When a B atom occupying a Ga lattice site next to a Li atom occupying a Ga lattice site in wurtzite GaN (space group P63mc, #186) (charge -2, atom: N with 1 B at 1.55 Å, 2 Ga at 1.93 Å and 1 Li at 2.14 Å, 1.5 Å from the defect) is calculated with PBEsol ΔSCF on r2SCAN geometries (remark: such values missed their lab check), the N 1s binding energy shift with respect to the pristine bulk is -1.46 eV.

When an N atom (in C4H12N2Ti; bonded to 2 C and Ti) of the adsorbed product of the step Ti(NMe2)3* → Ti(NMe2)2* + NMe2* (earlier: Ti(NMe2)4 dissociates at its bond to NMe2) on adsorbate-free W(110) (surface coverage 0.88 nm⁻²) is calculated with r2SCAN ΔSCF on r2SCAN+rVV10 geometries (remark: not checked against measurements; the product may have lower forms; the hole is probably overscreened in this small cell), the N 1s binding energy shift with respect to N bound to 2 C and one Ti in gas-phase TDMAT (work function of the adsorbate-free surface added) is -0.18 eV and the final-state (screening) part of the N 1s shift (relative to N bonded to 2 C and Ti in gaseous Ti(NMe2)4, after adding the adsorbate-free surface's work function) is -1.77 eV.

When an N atom (in C7H11NZr; bonded to 2 C and Zr, and to Ga of the surface) of the adsorbed product of the step O-H* + O-Zr(C5H5)(NMe2)2* → (O)2Zr(C5H5)(NMe2)* + HNMe2 (earlier: ZrCp(NMe2)3 binds at O-H and loses NMe2 as HNMe2) on amorphous InGaZnO4 with 6.9 OH per nm² (coverage 0.86 per nm²) is calculated with HSE06 ΔSCF on r2SCAN+rVV10 geometries (remark: not checked against measurements; one small patch, and a learned potential made the glass; the surface is metastable, as it has a lower form; the product may have lower forms), the ΔBE N 1s vs. isolated ZrCp(NMe2)3 molecule (N bonded to 2 C and Zr, 3-atom average) is 1.32 eV.

We ran HSE06 ΔSCF on r2SCAN+rVV10 geometries on an N atom (in a molecule with no bond to the surface; bonded to 2 C and Hf; one of 3 alike) of intact adsorbed HfCp(NMe2)3 on (0001) face of beta-Si3N4 bearing 6.0 NH2 and 6.0 NH species per square nanometre (surface coverage 0.67 nm⁻²) (remark: not checked against measurements) and found that its core-level N 1s binding-energy shift relative to N bonded to 2 C and Hf in gaseous HfCp(NMe2)3, a mean over 3 such atoms is -0.67 eV.

When an N atom (in C2H6N; bonded to 2 C, and to Al of the surface) of reacted HfCp(NMe2)3 (split into C9H17HfN2 (on Al and N) and C2H6N (on Al)) on bare AlN(10-10) (coverage 0.59 per nm²) is calculated with HSE06 ΔSCF on r2SCAN+rVV10 geometries (remark: not checked against measurements; other products may be lower), the core-level N 1s binding-energy shift relative to N bonded to 2 C and Hf in gaseous HfCp(NMe2)3, a mean over 3 such atoms is -0.62 eV.

When an N atom (bonded to H, C and Si, and to Zr of the surface) of intact adsorbed SiH2(NHtBu)2 on hydroxylated monoclinic ZrO2(-111), with 4.5 bridging OH per nm² (coverage 0.75 per nm²) is calculated with r2SCAN ΔSCF on r2SCAN+rVV10 geometries (remark: not checked against measurements; a bond of the surface opens), the core-level N 1s binding-energy shift (relative to N bonded to H, C and Si in gaseous SiH2(NHtBu)2) is -0.55 eV, the initial-state part of the N 1s shift (relative to N bonded to H, C and Si in gaseous SiH2(NHtBu)2) is 0.92 eV and the final-state (screening) part of the N 1s shift (relative to N bonded to H, C and Si in gaseous SiH2(NHtBu)2) is -1.47 eV.

We ran r2SCAN ΔSCF on r2SCAN+rVV10 geometries on an N atom (in C7H11HfN; bonded to 2 C and Hf, and to Hf of the surface) of the adsorbed product of the step O-H* + O-Hf(C5H5)(NMe2)2* → (O)2Hf(C5H5)(NMe2)* + HNMe2 (earlier: HfCp(NMe2)3 binds at O-H and loses NMe2 as HNMe2) on amorphous HfO2 with 6.7 OH per nm² (coverage 0.84 per nm²) (remark: not checked against measurements; one small patch, and a learned potential made the glass; the product may have lower forms) and found that its core-level N 1s binding-energy shift relative to N bonded to 2 C and Hf in gaseous HfCp(NMe2)3, a mean over 3 such atoms is -0.41 eV, its initial-state part of the N 1s shift relative to N bonded to 2 C and Hf in gaseous HfCp(NMe2)3, a mean over 3 such atoms is 0.51 eV and its final-state (screening) part of the N 1s shift relative to N bonded to 2 C and Hf in gaseous HfCp(NMe2)3, a mean over 3 such atoms is -0.92 eV.

We ran r2SCAN ΔSCF on r2SCAN+rVV10 geometries on an N atom (in C3H8N; bonded to 2 C, and to 2 Si of the surface) of the adsorbed product of the step Hf(NEtMe)4 → Hf(NEtMe)3* + NEtMe* on bare α-quartz SiO2(0001), closed by siloxane bridges (coverage 0.70 per nm²) (remark: not checked against measurements; the product may have lower forms) and found that its N 1s binding energy shift vs. N bound to 2 C and Hf in gaseous TEMAH is 3.48 eV, its initial-state N 1s CLS (ref. N bound to 2 C and Hf in TEMAH gas) is 4.04 eV and its N 1s final-state shift vs. N bonded to 2 C and Hf in TEMAHf vapor is -0.56 eV.